At the transition-state theory on ωB97M-V//r²SCAN+rVV10 with a CCSD(T) cluster correction level, the etch step (*NH)3SiF + HF(g) + HF(g) → (*NH)2SiF2 + *NH2 + HF(g) (HF breaking the Si-N back bond, with a second HF as the proton's relay; NH in place of three of the site's O neighbours) on α-cristobalite SiO2(101) with 4.9 single silanols per nm² (1.63 nm² cell) (remark: r2SCAN+rVV10 missed its lab check on barriers; a higher saddle may lie on the way; the saddle covers only a later part of the step) shows a log10 of the rate constant (s⁻¹) from the adsorbed state at 25 °C of 4.6, a log10 of the rate constant (s⁻¹) from the adsorbed state at 250 °C of 8.0 and a log10 of the rate constant (s⁻¹) from the adsorbed state at 600 °C of 9.8.
At the r²SCAN+rVV10 on r²SCAN geometries level, the recoil ejection of HfS from the surface of initially bare monoclinic HfO2(-111), then modified (O replaced by S: 5.3 per nm²) (kick along the outward normal to the group HfS as a whole with ligands that it shared with its neighbours, which has 3 Hf-O, 2 Hf-S and 1 S-Hf bonds to the surface and whose Hf lies 1.44 Å below the highest atom, 1.31 nm² cell at 0 K) (remark: not checked against measurements) shows an unrelaxed removal energy of neutral HfS (all atoms fixed) of 15.43 eV.